Computed values

Formula, Space group, System, Theory, Remark, γ_surf [J m⁻²], experimental value
wurtzite CdSe, "P63mc, no. 186", "(11-20)-oriented surface, slab thickness = 8.6 Å", bond-order (force field), -, 0.74, -
delta′-NbN, P63/mmc, "(10-10) surface, 7.7 Å film", DFT-LDA, doubtful: it includes the strain energy of another functional's geometry, 2.85, -
Co1 Ni1 Pt2, "Pmmm, no. 47", "(1 1 0)-oriented surface, slab thickness = 8.7 Å", DFT (PBE), -, 1.67, -
ordered Si1.5Sn0.5C, "P3m1, no. 156", "(11-20)-oriented surface, slab thickness = 5.3 Å", SevenNet-0 (machine-learned potential), -, 0.27, -
Ni1 Si1, "Pmmn, no. 59", "(0 0 1)-oriented surface, slab thickness = 9.4 Å", PET-OMat-S (machine-learned potential), -, 1.90, -
rock salt ZnO, -, "(0 0 1)-oriented surface, slab thickness = 4.3 Å", DFT-LDA, doubtful: it includes the strain energy of another functional's geometry, 1.03, -
TiO2(B), -, "(1 0 0)-oriented surface, slab thickness = 5.8 Å", Buckingham (force field), doubtful: a label or description may not fit the structure that was computed, 1.75, "TiO2 (rutile, P42/mnm): mean surface energy = 2.2 J/m² (surface enthalpy)"
Hf1 N3 Ti1 Zr1, "Imm2, no. 44", "(0 1 0)-oriented surface, slab thickness = 8.9 Å", DFT (PBEsol), -, 1.62, -
ordered Mg0.5Cd0.5Te, "R3m, no. 160", "(11-20)-oriented surface, slab thickness = 9.2 Å", DFT (PBEsol), -, 0.32, -
Fe1 Ni1, "C2/m, no. 12", "(1 0 0)-oriented surface, slab thickness = 8.3 Å", DFT (PBE), -, 1.95, -
C2 Nb1 Ti1, "R-3m, no. 166", "(10-10)-oriented surface, slab thickness = 5.4 Å", PET-OMAD-S (machine-learned potential), -, 3.93, -
GaAlAsSb, P3m1, "(11-20) surface, 6.3 Å film", SevenNet-0 (machine-learned potential), -, 0.38, -
As1 In3 Sb2, "Imm2, no. 44", "(0 1 0)-oriented surface, slab thickness = 20.3 Å", PBE+D3(BJ), doubtful: it includes the strain energy of another functional's geometry, 0.55, -
hcp Ir, P63/mmc, "(0001) surface, 15.6 Å film", vdW-DF-C09, doubtful: it includes the strain energy of another functional's geometry, 3.13, -
ordered PbS0.5Se0.5, "R-3m, no. 166", "(11-20)-oriented surface, slab thickness = 8.6 Å", DFT (PBE), -, 0.24, -
Ru2 Ta1 V1, "P4/mmm, no. 123", "(1 1 0)-oriented surface, slab thickness = 4.1 Å", DFT (PBE), doubtful: it includes the strain energy of another functional's geometry, 2.48, -
Mo1 Pb2, "P6222, no. 180", "(0001)-oriented surface, slab thickness = 5.0 Å", DFT (PBEsol), -, 0.24, -
pyrite PdSe2, -, "(0 0 1)-oriented surface, slab thickness = 6.3 Å", DFT (r2SCAN), -, 0.23, -
C6 Ta5 Zr1, "C2/m, no. 12", "(1 0 0)-oriented surface, slab thickness = 9.6 Å", PET-MAD-S 1.6 (machine-learned potential), -, 3.71, -
zinc blende HgTe, -, "(1 1 0)-oriented surface, slab thickness = 13.8 Å", DFT (PBE), doubtful: it includes the strain energy of another functional's geometry, 0.11, -
C5 Ta4 V1, "Immm, no. 71", "(0 1 0)-oriented surface, slab thickness = 4.4 Å", DFT (PBEsol), -, 1.90, -
C1 Nb1, "P63/mmc, no. 194", "(10-10)-oriented surface, slab thickness = 8.1 Å", MACE-MPA-0 (machine-learned potential), -, 2.32, C1 Nb1 (Fm-3m): mean surface energy = 2.35 J/m²
C1 N1 Nb1 Zr1, "P3m1, no. 156", "(11-20)-oriented surface, slab thickness = 4.7 Å", PET-OMAD-S (machine-learned potential), -, 2.97, -
CrSi, P213, "(001) surface, 4.5 Å film", DFT (r2SCAN), doubtful: it includes the strain energy of another functional's geometry, 1.86, -
ordered Sc0.5In0.5N, "P4/mmm, no. 123", "(1 1 0)-oriented surface, slab thickness = 6.8 Å", DFT (PBEsol), -, 1.07, -
Fe3 Ni2 Pt1, "C2/m, no. 12", "(1 0 0)-oriented surface, slab thickness = 11.5 Å", EAM (force field), -, 2.14, -
Ni1 Si2, "Fm-3m, no. 225", "(1 1 0)-oriented surface, slab thickness = 15.2 Å", DFT (PBEsol), -, 1.32, -
LuGa3, Pm-3m, "(111) surface, 12.2 Å film", MACE-MPA-0 (machine-learned potential), -, 0.90, -
tetragonal WSi2, "I4/mmm, no. 139", "(1 0 1)-oriented surface, slab thickness = 12.0 Å", AM05, doubtful: it includes the strain energy of another functional's geometry, 2.54, -
Al2 Co1 Ni2 Ti1, "Amm2, no. 38", "(0 1 0)-oriented surface, slab thickness = 6.1 Å", PET-OMat-S (machine-learned potential), doubtful: the cell's symmetry or starting geometry may have kept it from a lower structure, 1.72, -
Cd3 In1, "R-3m, no. 166", "(10-10)-oriented surface, slab thickness = 3.9 Å", DFT (PBEsol), -, 0.70, -
Al2 C1 O1, "R3m, no. 160", "(11-20)-oriented surface, slab thickness = 4.8 Å", SevenNet-l3i5 (machine-learned potential), -, 1.36, -